Relaxed structures from a DFT study of these cases:
- a 2-atom In cluster on bare TiC(100)
- a single In adatom on bare TiC(100)
- a 3-atom In cluster on bare TiC(100)
- a 4-atom In cluster on bare TiC(100)
- a 5-atom In cluster on bare TiC(100)
- a 6-atom In cluster on bare TiC(100)

They can include metastable forms and reference structures, such as a clean host or a free molecule. Learned potentials proposed many of the starting structures, and made any amorphous part.

A slab (C52In3Ti52), relaxed in r2SCAN+rVV10 with the first 52 atoms held:
107
Lattice="11.0156 0 0 0 11.0156 0 0 0 25" pbc="T T F"
C 0 0 2
Ti 2.118 0.424 2
C 4.237 0.847 2
Ti 6.355 1.271 2
C 8.474 1.695 2
Ti 10.592 2.118 2
C 1.695 2.542 2
Ti 3.813 2.966 2
C 5.932 3.389 2
Ti 8.05 3.813 2
C 10.168 4.237 2
Ti 1.271 4.66 2
C 3.389 5.084 2
Ti 5.508 5.508 2
C 7.626 5.932 2
Ti 9.745 6.355 2
C 0.847 6.779 2
Ti 2.966 7.202 2
C 5.084 7.626 2
Ti 7.202 8.05 2
C 9.321 8.474 2
Ti 0.424 8.897 2
C 2.542 9.321 2
Ti 4.66 9.745 2
C 6.779 10.168 2
Ti 8.897 10.592 2
Ti 0 0 4.16
C 2.118 0.424 4.16
Ti 4.237 0.847 4.16
C 6.355 1.271 4.16
Ti 8.474 1.695 4.16
C 10.592 2.118 4.16
Ti 1.695 2.542 4.16
C 3.813 2.966 4.16
Ti 5.932 3.389 4.16
C 8.05 3.813 4.16
Ti 10.168 4.237 4.16
C 1.271 4.66 4.16
Ti 3.389 5.084 4.16
C 5.508 5.508 4.16
Ti 7.626 5.932 4.16
C 9.745 6.355 4.16
Ti 0.847 6.779 4.16
C 2.966 7.202 4.16
Ti 5.084 7.626 4.16
C 7.202 8.05 4.16
Ti 9.321 8.474 4.16
C 0.424 8.897 4.16
Ti 2.542 9.321 4.16
C 4.66 9.745 4.16
Ti 6.779 10.168 4.16
C 8.897 10.592 4.16
Ti 2.12 0.42 6.302
C 4.241 0.843 6.329
Ti 6.359 1.279 6.291
C 8.477 1.7 6.319
Ti 10.596 2.121 6.296
C 1.695 2.537 6.318
Ti 3.813 2.959 6.299
C 5.931 3.389 6.331
Ti 8.05 3.82 6.299
C 10.168 4.242 6.318
Ti 1.268 4.658 6.296
C 3.387 5.079 6.319
Ti 5.504 5.5 6.291
C 7.621 5.936 6.329
Ti 9.742 6.359 6.302
C 0.849 6.78 6.328
Ti 2.958 7.194 6.292
C 5.081 7.622 6.305
Ti 7.208 8.047 6.286
C 9.317 8.478 6.332
Ti 0.424 8.897 6.306
C 2.545 9.317 6.332
Ti 4.655 9.747 6.287
C 6.782 10.173 6.304
Ti 8.905 10.6 6.292
C 11.014 11.014 6.328
Ti 5.078 7.614 8.337
Ti 6.787 10.178 8.336
Ti 0.008 0.005 8.408
Ti 4.239 0.848 8.411
Ti 8.497 1.729 8.397
Ti 1.691 2.535 8.396
Ti 5.932 3.39 8.412
Ti 10.172 4.245 8.395
Ti 3.367 5.05 8.397
Ti 7.624 5.931 8.411
Ti 0.838 6.773 8.408
Ti 9.323 8.478 8.412
Ti 2.54 9.317 8.412
C 2.119 0.42 8.509
C 6.365 1.276 8.546
C 10.603 2.128 8.491
C 3.81 2.952 8.498
C 8.053 3.829 8.495
C 1.259 4.65 8.49
C 5.498 5.504 8.544
C 9.743 6.359 8.509
C 2.963 7.191 8.546
C 7.192 8.058 8.535
C 0.423 8.897 8.508
C 4.669 9.737 8.532
C 8.898 10.604 8.547
In 5.886 8.929 10.742
In 7.654 0.51 10.883
In 4.102 6.341 10.887

A slab (C52In3Ti52, net moment 1 μB), relaxed in r2SCAN+rVV10 with the first 52 atoms held:
107
Lattice="11.0156 0 0 0 11.0156 0 0 0 25" pbc="T T F"
C 0 0 2
Ti 2.118 0.424 2
C 4.237 0.847 2
Ti 6.355 1.271 2
C 8.474 1.695 2
Ti 10.592 2.118 2
C 1.695 2.542 2
Ti 3.813 2.966 2
C 5.932 3.389 2
Ti 8.05 3.813 2
C 10.168 4.237 2
Ti 1.271 4.66 2
C 3.389 5.084 2
Ti 5.508 5.508 2
C 7.626 5.932 2
Ti 9.745 6.355 2
C 0.847 6.779 2
Ti 2.966 7.202 2
C 5.084 7.626 2
Ti 7.202 8.05 2
C 9.321 8.474 2
Ti 0.424 8.897 2
C 2.542 9.321 2
Ti 4.66 9.745 2
C 6.779 10.168 2
Ti 8.897 10.592 2
Ti 0 0 4.16
C 2.118 0.424 4.16
Ti 4.237 0.847 4.16
C 6.355 1.271 4.16
Ti 8.474 1.695 4.16
C 10.592 2.118 4.16
Ti 1.695 2.542 4.16
C 3.813 2.966 4.16
Ti 5.932 3.389 4.16
C 8.05 3.813 4.16
Ti 10.168 4.237 4.16
C 1.271 4.66 4.16
Ti 3.389 5.084 4.16
C 5.508 5.508 4.16
Ti 7.626 5.932 4.16
C 9.745 6.355 4.16
Ti 0.847 6.779 4.16
C 2.966 7.202 4.16
Ti 5.084 7.626 4.16
C 7.202 8.05 4.16
Ti 9.321 8.474 4.16
C 0.424 8.897 4.16
Ti 2.542 9.321 4.16
C 4.66 9.745 4.16
Ti 6.779 10.168 4.16
C 8.897 10.592 4.16
C 0.001 0 6.318
Ti 2.115 0.421 6.295
C 4.236 0.846 6.336
Ti 6.356 1.271 6.304
C 8.473 1.694 6.329
Ti 10.591 2.118 6.294
C 1.695 2.543 6.328
Ti 3.813 2.966 6.304
C 5.932 3.39 6.334
Ti 8.055 3.816 6.295
C 10.167 4.237 6.318
Ti 1.27 4.662 6.296
C 3.388 5.082 6.327
Ti 5.508 5.513 6.294
C 7.628 5.935 6.317
Ti 9.745 6.358 6.293
C 0.847 6.779 6.317
Ti 2.963 7.204 6.294
C 5.084 7.626 6.319
Ti 7.205 8.047 6.293
C 9.322 8.473 6.316
Ti 0.423 8.895 6.294
C 2.541 9.318 6.318
Ti 4.66 9.741 6.295
C 6.78 10.17 6.327
Ti 8.899 10.591 6.296
Ti 4.208 0.805 8.407
Ti 8.502 1.698 8.403
Ti 1.664 2.538 8.399
Ti 5.962 3.434 8.398
Ti 10.169 4.245 8.395
Ti 3.381 5.112 8.4
Ti 7.636 5.944 8.393
Ti 0.842 6.78 8.396
Ti 5.084 7.626 8.396
Ti 9.326 8.472 8.396
Ti 2.532 9.308 8.394
Ti 6.787 10.137 8.396
Ti 11.014 11.007 8.395
C 2.108 0.409 8.493
C 6.37 1.262 8.533
C 10.592 2.118 8.497
C 3.797 2.974 8.535
C 8.059 3.829 8.492
C 1.257 4.67 8.498
C 5.516 5.522 8.494
C 9.746 6.359 8.499
C 2.963 7.201 8.497
C 7.205 8.051 8.497
C 0.423 8.893 8.498
C 4.653 9.73 8.495
C 8.91 10.581 8.5
In 6.347 1.275 10.774
In 3.826 2.966 10.775
In 4.689 1.524 13.243

A slab (C52In3Ti52), relaxed in RPBE with the first 52 atoms held:
107
Lattice="11.0156 0 0 0 11.0156 0 0 0 25" pbc="T T F"
C 0 0 2
Ti 2.118 0.424 2
C 4.237 0.847 2
Ti 6.355 1.271 2
C 8.474 1.695 2
Ti 10.592 2.118 2
C 1.695 2.542 2
Ti 3.813 2.966 2
C 5.932 3.389 2
Ti 8.05 3.813 2
C 10.168 4.237 2
Ti 1.271 4.66 2
C 3.389 5.084 2
Ti 5.508 5.508 2
C 7.626 5.932 2
Ti 9.745 6.355 2
C 0.847 6.779 2
Ti 2.966 7.202 2
C 5.084 7.626 2
Ti 7.202 8.05 2
C 9.321 8.474 2
Ti 0.424 8.897 2
C 2.542 9.321 2
Ti 4.66 9.745 2
C 6.779 10.168 2
Ti 8.897 10.592 2
Ti 0 0 4.16
C 2.118 0.424 4.16
Ti 4.237 0.847 4.16
C 6.355 1.271 4.16
Ti 8.474 1.695 4.16
C 10.592 2.118 4.16
Ti 1.695 2.542 4.16
C 3.813 2.966 4.16
Ti 5.932 3.389 4.16
C 8.05 3.813 4.16
Ti 10.168 4.237 4.16
C 1.271 4.66 4.16
Ti 3.389 5.084 4.16
C 5.508 5.508 4.16
Ti 7.626 5.932 4.16
C 9.745 6.355 4.16
Ti 0.847 6.779 4.16
C 2.966 7.202 4.16
Ti 5.084 7.626 4.16
C 7.202 8.05 4.16
Ti 9.321 8.474 4.16
C 0.424 8.897 4.16
Ti 2.542 9.321 4.16
C 4.66 9.745 4.16
Ti 6.779 10.168 4.16
C 8.897 10.592 4.16
Ti 2.121 0.421 6.326
Ti 6.358 1.276 6.316
C 8.476 1.699 6.346
Ti 10.596 2.12 6.319
C 1.696 2.538 6.345
Ti 3.814 2.959 6.323
Ti 8.05 3.82 6.323
C 10.168 4.241 6.345
Ti 1.267 4.659 6.319
C 3.387 5.08 6.347
Ti 5.505 5.502 6.316
Ti 9.742 6.358 6.326
Ti 2.959 7.197 6.317
C 5.081 7.622 6.343
Ti 7.206 8.049 6.317
Ti 0.423 8.897 6.331
Ti 4.657 9.745 6.317
C 6.781 10.172 6.343
Ti 8.904 10.598 6.317
C -0.001 -0.001 6.355
C 4.242 0.843 6.359
C 5.932 3.389 6.358
C 7.621 5.936 6.358
C 0.848 6.78 6.355
C 9.318 8.478 6.361
C 2.545 9.317 6.361
Ti 8.494 1.725 8.442
Ti 1.692 2.536 8.447
Ti 10.171 4.243 8.447
Ti 3.369 5.054 8.443
Ti 5.075 7.613 8.412
Ti 6.787 10.18 8.411
Ti 0.009 0.006 8.458
Ti 4.238 0.847 8.465
Ti 5.932 3.389 8.461
Ti 7.625 5.931 8.464
Ti 0.838 6.773 8.458
Ti 9.323 8.477 8.466
Ti 2.538 9.317 8.466
C 2.12 0.42 8.581
C 6.365 1.28 8.616
C 10.603 2.129 8.562
C 3.81 2.952 8.567
C 8.054 3.826 8.566
C 1.261 4.651 8.564
C 5.498 5.499 8.617
C 9.743 6.359 8.581
C 2.959 7.188 8.617
C 7.196 8.055 8.609
C 0.423 8.897 8.581
C 4.666 9.739 8.609
C 8.904 10.607 8.617
In 5.922 8.899 10.918
In 7.753 0.529 11.071
In 4.106 6.244 11.078

A slab (C52In3Ti52), relaxed in PBEsol with the first 52 atoms held:
107
Lattice="11.0156 0 0 0 11.0156 0 0 0 25" pbc="T T F"
C 0 0 2
Ti 2.118 0.424 2
C 4.237 0.847 2
Ti 6.355 1.271 2
C 8.474 1.695 2
Ti 10.592 2.118 2
C 1.695 2.542 2
Ti 3.813 2.966 2
C 5.932 3.389 2
Ti 8.05 3.813 2
C 10.168 4.237 2
Ti 1.271 4.66 2
C 3.389 5.084 2
Ti 5.508 5.508 2
C 7.626 5.932 2
Ti 9.745 6.355 2
C 0.847 6.779 2
Ti 2.966 7.202 2
C 5.084 7.626 2
Ti 7.202 8.05 2
C 9.321 8.474 2
Ti 0.424 8.897 2
C 2.542 9.321 2
Ti 4.66 9.745 2
C 6.779 10.168 2
Ti 8.897 10.592 2
Ti 0 0 4.16
C 2.118 0.424 4.16
Ti 4.237 0.847 4.16
C 6.355 1.271 4.16
Ti 8.474 1.695 4.16
C 10.592 2.118 4.16
Ti 1.695 2.542 4.16
C 3.813 2.966 4.16
Ti 5.932 3.389 4.16
C 8.05 3.813 4.16
Ti 10.168 4.237 4.16
C 1.271 4.66 4.16
Ti 3.389 5.084 4.16
C 5.508 5.508 4.16
Ti 7.626 5.932 4.16
C 9.745 6.355 4.16
Ti 0.847 6.779 4.16
C 2.966 7.202 4.16
Ti 5.084 7.626 4.16
C 7.202 8.05 4.16
Ti 9.321 8.474 4.16
C 0.424 8.897 4.16
Ti 2.542 9.321 4.16
C 4.66 9.745 4.16
Ti 6.779 10.168 4.16
C 8.897 10.592 4.16
C -0.001 -0.001 6.302
Ti 2.12 0.421 6.279
C 4.241 0.843 6.303
Ti 6.359 1.279 6.272
C 8.477 1.7 6.294
Ti 10.596 2.121 6.272
C 1.695 2.538 6.293
Ti 3.813 2.959 6.276
C 5.932 3.389 6.306
Ti 8.05 3.82 6.276
C 10.168 4.241 6.293
Ti 1.267 4.658 6.272
C 3.386 5.079 6.294
Ti 5.504 5.5 6.272
C 7.622 5.935 6.303
Ti 9.742 6.358 6.279
C 0.848 6.78 6.302
Ti 2.957 7.195 6.272
C 5.081 7.622 6.28
Ti 7.208 8.047 6.268
C 9.318 8.477 6.305
Ti 0.424 8.897 6.282
C 2.545 9.317 6.305
Ti 4.655 9.747 6.268
C 6.782 10.172 6.28
Ti 8.906 10.599 6.272
Ti 5.077 7.617 8.297
Ti 6.786 10.178 8.297
Ti 0.009 0.006 8.363
Ti 4.239 0.847 8.366
Ti 8.496 1.727 8.351
Ti 1.692 2.535 8.352
Ti 5.931 3.389 8.368
Ti 10.171 4.244 8.352
Ti 3.367 5.052 8.351
Ti 7.624 5.932 8.366
Ti 0.839 6.773 8.363
Ti 9.323 8.478 8.367
Ti 2.54 9.316 8.367
C 2.119 0.42 8.47
C 6.364 1.276 8.504
C 10.603 2.128 8.456
C 3.809 2.951 8.46
C 8.054 3.828 8.46
C 1.26 4.65 8.456
C 5.499 5.503 8.504
C 9.744 6.359 8.47
C 2.962 7.191 8.503
C 7.195 8.057 8.494
C 0.424 8.897 8.47
C 4.668 9.737 8.494
C 8.901 10.604 8.504
In 5.93 8.897 10.688
In 7.688 0.488 10.815
In 4.176 6.289 10.816

A slab (C52In3Ti52), relaxed in RPBE with the first 52 atoms held:
107
Lattice="11.0156 0 0 0 11.0156 0 0 0 25" pbc="T T F"
C 0 0 2
Ti 2.118 0.424 2
C 4.237 0.847 2
Ti 6.355 1.271 2
C 8.474 1.695 2
Ti 10.592 2.118 2
C 1.695 2.542 2
Ti 3.813 2.966 2
C 5.932 3.389 2
Ti 8.05 3.813 2
C 10.168 4.237 2
Ti 1.271 4.66 2
C 3.389 5.084 2
Ti 5.508 5.508 2
C 7.626 5.932 2
Ti 9.745 6.355 2
C 0.847 6.779 2
Ti 2.966 7.202 2
C 5.084 7.626 2
Ti 7.202 8.05 2
C 9.321 8.474 2
Ti 0.424 8.897 2
C 2.542 9.321 2
Ti 4.66 9.745 2
C 6.779 10.168 2
Ti 8.897 10.592 2
Ti 0 0 4.16
C 2.118 0.424 4.16
Ti 4.237 0.847 4.16
C 6.355 1.271 4.16
Ti 8.474 1.695 4.16
C 10.592 2.118 4.16
Ti 1.695 2.542 4.16
C 3.813 2.966 4.16
Ti 5.932 3.389 4.16
C 8.05 3.813 4.16
Ti 10.168 4.237 4.16
C 1.271 4.66 4.16
Ti 3.389 5.084 4.16
C 5.508 5.508 4.16
Ti 7.626 5.932 4.16
C 9.745 6.355 4.16
Ti 0.847 6.779 4.16
C 2.966 7.202 4.16
Ti 5.084 7.626 4.16
C 7.202 8.05 4.16
Ti 9.321 8.474 4.16
C 0.424 8.897 4.16
Ti 2.542 9.321 4.16
C 4.66 9.745 4.16
Ti 6.779 10.168 4.16
C 8.897 10.592 4.16
C 0 0 6.346
Ti 2.115 0.421 6.321
Ti 6.356 1.27 6.33
Ti 10.592 2.118 6.319
Ti 3.813 2.966 6.33
Ti 8.054 3.816 6.321
C 10.168 4.237 6.346
Ti 1.271 4.662 6.321
Ti 5.508 5.512 6.32
C 7.628 5.935 6.345
Ti 9.745 6.358 6.318
C 0.847 6.779 6.345
Ti 2.963 7.204 6.318
C 5.084 7.626 6.346
Ti 7.205 8.048 6.318
C 9.322 8.473 6.345
Ti 0.423 8.895 6.318
C 2.54 9.318 6.345
Ti 4.659 9.741 6.32
Ti 8.898 10.591 6.321
C 4.236 0.846 6.368
C 8.472 1.693 6.358
C 1.696 2.543 6.358
C 5.932 3.39 6.366
C 3.388 5.081 6.356
C 6.78 10.171 6.356
Ti 10.169 4.245 8.447
Ti 7.636 5.944 8.444
Ti 0.843 6.781 8.448
Ti 5.084 7.626 8.446
Ti 9.326 8.472 8.448
Ti 2.532 9.309 8.444
Ti 11.014 11.007 8.446
Ti 4.209 0.807 8.462
Ti 8.502 1.699 8.457
Ti 1.667 2.537 8.455
Ti 5.96 3.43 8.457
Ti 3.383 5.113 8.454
Ti 6.785 10.139 8.451
C 2.108 0.408 8.563
C 6.369 1.264 8.627
C 10.592 2.118 8.569
C 3.799 2.973 8.627
C 8.059 3.829 8.562
C 1.257 4.671 8.572
C 5.516 5.523 8.564
C 9.745 6.359 8.571
C 2.963 7.201 8.569
C 7.205 8.051 8.569
C 0.423 8.893 8.571
C 4.653 9.729 8.565
C 8.911 10.581 8.573
In 6.391 1.24 10.925
In 3.789 2.98 10.925
In 5.04 2.035 13.586

A slab (C52In3Ti52), relaxed in PBEsol with the first 52 atoms held:
107
Lattice="11.0156 0 0 0 11.0156 0 0 0 25" pbc="T T F"
C 0 0 2
Ti 2.118 0.424 2
C 4.237 0.847 2
Ti 6.355 1.271 2
C 8.474 1.695 2
Ti 10.592 2.118 2
C 1.695 2.542 2
Ti 3.813 2.966 2
C 5.932 3.389 2
Ti 8.05 3.813 2
C 10.168 4.237 2
Ti 1.271 4.66 2
C 3.389 5.084 2
Ti 5.508 5.508 2
C 7.626 5.932 2
Ti 9.745 6.355 2
C 0.847 6.779 2
Ti 2.966 7.202 2
C 5.084 7.626 2
Ti 7.202 8.05 2
C 9.321 8.474 2
Ti 0.424 8.897 2
C 2.542 9.321 2
Ti 4.66 9.745 2
C 6.779 10.168 2
Ti 8.897 10.592 2
Ti 0 0 4.16
C 2.118 0.424 4.16
Ti 4.237 0.847 4.16
C 6.355 1.271 4.16
Ti 8.474 1.695 4.16
C 10.592 2.118 4.16
Ti 1.695 2.542 4.16
C 3.813 2.966 4.16
Ti 5.932 3.389 4.16
C 8.05 3.813 4.16
Ti 10.168 4.237 4.16
C 1.271 4.66 4.16
Ti 3.389 5.084 4.16
C 5.508 5.508 4.16
Ti 7.626 5.932 4.16
C 9.745 6.355 4.16
Ti 0.847 6.779 4.16
C 2.966 7.202 4.16
Ti 5.084 7.626 4.16
C 7.202 8.05 4.16
Ti 9.321 8.474 4.16
C 0.424 8.897 4.16
Ti 2.542 9.321 4.16
C 4.66 9.745 4.16
Ti 6.779 10.168 4.16
C 8.897 10.592 4.16
C 0 0 6.293
Ti 2.114 0.42 6.272
C 4.235 0.844 6.31
Ti 6.356 1.27 6.285
C 8.473 1.694 6.303
Ti 10.591 2.118 6.272
C 1.695 2.543 6.302
Ti 3.812 2.967 6.284
C 5.933 3.392 6.309
Ti 8.055 3.816 6.272
C 10.168 4.237 6.293
Ti 1.27 4.662 6.274
C 3.388 5.082 6.301
Ti 5.509 5.512 6.272
C 7.628 5.935 6.292
Ti 9.745 6.358 6.271
C 0.847 6.778 6.292
Ti 2.963 7.204 6.271
C 5.084 7.626 6.293
Ti 7.205 8.048 6.271
C 9.322 8.474 6.291
Ti 0.423 8.895 6.271
C 2.54 9.317 6.292
Ti 4.659 9.74 6.272
C 6.78 10.169 6.301
Ti 8.899 10.591 6.273
Ti 7.636 5.944 8.349
Ti 2.532 9.308 8.349
Ti 4.207 0.805 8.365
Ti 8.499 1.699 8.361
Ti 1.668 2.537 8.357
Ti 5.962 3.433 8.359
Ti 10.169 4.244 8.351
Ti 3.384 5.11 8.359
Ti 0.843 6.78 8.352
Ti 5.084 7.626 8.351
Ti 9.325 8.472 8.352
Ti 6.784 10.14 8.354
Ti 11.014 11.008 8.351
C 2.107 0.407 8.456
C 6.372 1.262 8.481
C 10.592 2.118 8.459
C 3.796 2.975 8.479
C 8.061 3.83 8.454
C 1.258 4.67 8.464
C 5.517 5.524 8.456
C 9.746 6.36 8.461
C 2.963 7.202 8.459
C 7.205 8.051 8.459
C 0.422 8.893 8.461
C 4.652 9.728 8.458
C 8.909 10.581 8.464
In 6.329 1.273 10.713
In 3.839 2.958 10.71
In 4.882 1.825 13.238

A slab (C52In4Ti52, net moment 0.8 μB), relaxed in r2SCAN+rVV10 with the first 52 atoms held:
108
Lattice="11.0156 0 0 0 11.0156 0 0 0 25" pbc="T T F"
C 0 0 2
Ti 2.118 0.424 2
C 4.237 0.847 2
Ti 6.355 1.271 2
C 8.474 1.695 2
Ti 10.592 2.118 2
C 1.695 2.542 2
Ti 3.813 2.966 2
C 5.932 3.389 2
Ti 8.05 3.813 2
C 10.168 4.237 2
Ti 1.271 4.66 2
C 3.389 5.084 2
Ti 5.508 5.508 2
C 7.626 5.932 2
Ti 9.745 6.355 2
C 0.847 6.779 2
Ti 2.966 7.202 2
C 5.084 7.626 2
Ti 7.202 8.05 2
C 9.321 8.474 2
Ti 0.424 8.897 2
C 2.542 9.321 2
Ti 4.66 9.745 2
C 6.779 10.168 2
Ti 8.897 10.592 2
Ti 0 0 4.16
C 2.118 0.424 4.16
Ti 4.237 0.847 4.16
C 6.355 1.271 4.16
Ti 8.474 1.695 4.16
C 10.592 2.118 4.16
Ti 1.695 2.542 4.16
C 3.813 2.966 4.16
Ti 5.932 3.389 4.16
C 8.05 3.813 4.16
Ti 10.168 4.237 4.16
C 1.271 4.66 4.16
Ti 3.389 5.084 4.16
C 5.508 5.508 4.16
Ti 7.626 5.932 4.16
C 9.745 6.355 4.16
Ti 0.847 6.779 4.16
C 2.966 7.202 4.16
Ti 5.084 7.626 4.16
C 7.202 8.05 4.16
Ti 9.321 8.474 4.16
C 0.424 8.897 4.16
Ti 2.542 9.321 4.16
C 4.66 9.745 4.16
Ti 6.779 10.168 4.16
C 8.897 10.592 4.16
C 0.001 -0.001 6.317
Ti 2.118 0.421 6.296
C 4.234 0.845 6.326
Ti 6.358 1.262 6.298
C 8.477 1.692 6.326
Ti 10.592 2.117 6.296
C 1.695 2.542 6.323
Ti 3.806 2.963 6.296
C 5.932 3.389 6.325
Ti 8.057 3.815 6.296
C 10.168 4.237 6.323
Ti 1.271 4.662 6.295
C 3.386 5.086 6.326
Ti 5.505 5.517 6.298
C 7.629 5.934 6.326
Ti 9.745 6.358 6.296
C 0.846 6.78 6.317
Ti 2.963 7.202 6.297
C 5.084 7.625 6.324
Ti 7.203 8.049 6.297
C 9.322 8.475 6.317
Ti 0.424 8.897 6.294
C 2.541 9.32 6.317
Ti 4.659 9.745 6.297
C 6.779 10.169 6.324
Ti 8.899 10.592 6.297
Ti 5.931 3.389 8.349
Ti 4.219 0.822 8.415
Ti 8.499 1.677 8.415
Ti 1.677 2.537 8.398
Ti 10.187 4.242 8.398
Ti 3.364 5.102 8.415
Ti 7.644 5.957 8.415
Ti 0.842 6.785 8.396
Ti 5.076 7.647 8.403
Ti 9.33 8.477 8.396
Ti 2.533 9.317 8.396
Ti 6.787 10.147 8.403
Ti 0.006 11.01 8.396
C 2.11 0.411 8.495
C 6.356 1.269 8.517
C 10.601 2.112 8.496
C 3.789 2.96 8.511
C 8.073 3.819 8.511
C 1.262 4.667 8.496
C 5.507 5.51 8.516
C 9.753 6.367 8.495
C 2.956 7.209 8.496
C 7.208 8.06 8.497
C 0.424 8.897 8.495
C 4.655 9.734 8.497
C 8.907 10.585 8.496
In 4.068 3.022 10.832
In 7.795 3.756 10.833
In 6.379 1.11 10.922
In 5.484 5.669 10.922

A slab (C52In4Ti52, net moment 0.8 μB), relaxed in r2SCAN+rVV10 with the first 52 atoms held:
108
Lattice="11.0156 0 0 0 11.0156 0 0 0 25" pbc="T T F"
C 0 0 2
Ti 2.118 0.424 2
C 4.237 0.847 2
Ti 6.355 1.271 2
C 8.474 1.695 2
Ti 10.592 2.118 2
C 1.695 2.542 2
Ti 3.813 2.966 2
C 5.932 3.389 2
Ti 8.05 3.813 2
C 10.168 4.237 2
Ti 1.271 4.66 2
C 3.389 5.084 2
Ti 5.508 5.508 2
C 7.626 5.932 2
Ti 9.745 6.355 2
C 0.847 6.779 2
Ti 2.966 7.202 2
C 5.084 7.626 2
Ti 7.202 8.05 2
C 9.321 8.474 2
Ti 0.424 8.897 2
C 2.542 9.321 2
Ti 4.66 9.745 2
C 6.779 10.168 2
Ti 8.897 10.592 2
Ti 0 0 4.16
C 2.118 0.424 4.16
Ti 4.237 0.847 4.16
C 6.355 1.271 4.16
Ti 8.474 1.695 4.16
C 10.592 2.118 4.16
Ti 1.695 2.542 4.16
C 3.813 2.966 4.16
Ti 5.932 3.389 4.16
C 8.05 3.813 4.16
Ti 10.168 4.237 4.16
C 1.271 4.66 4.16
Ti 3.389 5.084 4.16
C 5.508 5.508 4.16
Ti 7.626 5.932 4.16
C 9.745 6.355 4.16
Ti 0.847 6.779 4.16
C 2.966 7.202 4.16
Ti 5.084 7.626 4.16
C 7.202 8.05 4.16
Ti 9.321 8.474 4.16
C 0.424 8.897 4.16
Ti 2.542 9.321 4.16
C 4.66 9.745 4.16
Ti 6.779 10.168 4.16
C 8.897 10.592 4.16
C 0.001 0 6.322
Ti 2.109 0.421 6.297
C 4.237 0.847 6.33
Ti 6.364 1.274 6.297
C 8.473 1.695 6.322
Ti 10.591 2.119 6.297
C 1.692 2.545 6.325
Ti 3.81 2.974 6.297
C 5.934 3.392 6.325
Ti 8.05 3.815 6.297
C 10.167 4.238 6.317
Ti 1.269 4.66 6.297
C 3.389 5.083 6.322
Ti 5.508 5.508 6.296
C 7.627 5.932 6.317
Ti 9.745 6.355 6.294
C 0.846 6.778 6.317
Ti 2.966 7.202 6.297
C 5.084 7.627 6.322
Ti 7.204 8.05 6.297
C 9.322 8.473 6.317
Ti 0.424 8.896 6.297
C 2.54 9.319 6.325
Ti 4.663 9.736 6.297
C 6.781 10.166 6.325
Ti 8.898 10.592 6.297
Ti 4.237 0.847 8.353
Ti 8.491 1.7 8.403
Ti 1.67 2.559 8.414
Ti 5.948 3.414 8.414
Ti 10.164 4.243 8.396
Ti 3.384 5.101 8.403
Ti 7.633 5.936 8.396
Ti 0.841 6.774 8.396
Ti 5.09 7.609 8.403
Ti 9.325 8.467 8.396
Ti 2.525 9.296 8.414
Ti 6.803 10.152 8.414
Ti 10.998 11.01 8.403
C 2.106 0.421 8.513
C 6.367 1.274 8.513
C 10.584 2.124 8.496
C 3.81 2.979 8.513
C 8.057 3.823 8.494
C 1.261 4.668 8.494
C 5.513 5.516 8.496
C 9.745 6.355 8.496
C 2.96 7.194 8.496
C 7.213 8.043 8.494
C 0.416 8.887 8.494
C 4.664 9.731 8.513
C 8.906 10.586 8.496
In 2.127 0.439 10.899
In 6.347 1.256 10.899
In 3.834 2.934 10.895
In 4.642 9.777 10.895

A slab (C52In4Ti52, net moment 1 μB), relaxed in r2SCAN+rVV10 with the first 52 atoms held:
108
Lattice="11.0156 0 0 0 11.0156 0 0 0 25" pbc="T T F"
C 0 0 2
Ti 2.118 0.424 2
C 4.237 0.847 2
Ti 6.355 1.271 2
C 8.474 1.695 2
Ti 10.592 2.118 2
C 1.695 2.542 2
Ti 3.813 2.966 2
C 5.932 3.389 2
Ti 8.05 3.813 2
C 10.168 4.237 2
Ti 1.271 4.66 2
C 3.389 5.084 2
Ti 5.508 5.508 2
C 7.626 5.932 2
Ti 9.745 6.355 2
C 0.847 6.779 2
Ti 2.966 7.202 2
C 5.084 7.626 2
Ti 7.202 8.05 2
C 9.321 8.474 2
Ti 0.424 8.897 2
C 2.542 9.321 2
Ti 4.66 9.745 2
C 6.779 10.168 2
Ti 8.897 10.592 2
Ti 0 0 4.16
C 2.118 0.424 4.16
Ti 4.237 0.847 4.16
C 6.355 1.271 4.16
Ti 8.474 1.695 4.16
C 10.592 2.118 4.16
Ti 1.695 2.542 4.16
C 3.813 2.966 4.16
Ti 5.932 3.389 4.16
C 8.05 3.813 4.16
Ti 10.168 4.237 4.16
C 1.271 4.66 4.16
Ti 3.389 5.084 4.16
C 5.508 5.508 4.16
Ti 7.626 5.932 4.16
C 9.745 6.355 4.16
Ti 0.847 6.779 4.16
C 2.966 7.202 4.16
Ti 5.084 7.626 4.16
C 7.202 8.05 4.16
Ti 9.321 8.474 4.16
C 0.424 8.897 4.16
Ti 2.542 9.321 4.16
C 4.66 9.745 4.16
Ti 6.779 10.168 4.16
C 8.897 10.592 4.16
C -0.001 0.004 6.322
Ti 2.121 0.421 6.294
C 4.237 0.845 6.315
Ti 6.354 1.267 6.294
C 8.472 1.695 6.325
Ti 10.594 2.113 6.292
C 1.697 2.543 6.325
Ti 3.813 2.963 6.295
C 5.936 3.389 6.328
Ti 8.044 3.81 6.296
C 10.169 4.236 6.327
Ti 1.278 4.66 6.296
C 3.387 5.082 6.33
Ti 5.508 5.509 6.297
C 7.622 5.932 6.331
Ti 9.744 6.36 6.306
C 0.851 6.782 6.331
Ti 2.967 7.205 6.297
C 5.082 7.625 6.319
Ti 7.199 8.052 6.294
C 9.32 8.475 6.324
Ti 0.426 8.901 6.294
C 2.543 9.323 6.318
Ti 4.659 9.745 6.292
C 6.777 10.165 6.316
Ti 8.897 10.591 6.293
Ti 4.241 0.84 8.393
Ti 8.461 1.657 8.4
Ti 1.716 2.51 8.4
Ti 5.912 3.376 8.401
Ti 10.171 4.221 8.362
Ti 3.412 5.085 8.404
Ti 7.596 5.952 8.406
Ti 0.87 6.812 8.406
Ti 5.078 7.634 8.396
Ti 9.315 8.503 8.4
Ti 2.548 9.328 8.396
Ti 6.769 10.165 8.392
Ti 0.004 11.013 8.399
C 2.123 0.423 8.495
C 6.346 1.254 8.488
C 10.595 2.111 8.525
C 3.828 2.954 8.493
C 8.035 3.81 8.543
C 1.288 4.665 8.539
C 5.499 5.511 8.5
C 9.74 6.374 8.495
C 2.972 7.214 8.497
C 7.188 8.059 8.494
C 0.431 8.915 8.499
C 4.658 9.745 8.496
C 8.892 10.59 8.492
In 8.434 3.53 10.806
In 1.041 4.341 10.797
In 9.738 6.386 10.757
In 10.106 4.669 13.173
